Simulation summary

When Al3InSb2As2 (space group Pmm2) is calculated with SCAN, the E_form is -0.3 eV/atom.
We ran DFT (PBE) on PtAuCd2Ge2 (space group R-3m) and found that its calculated Eg is 0.0 eV.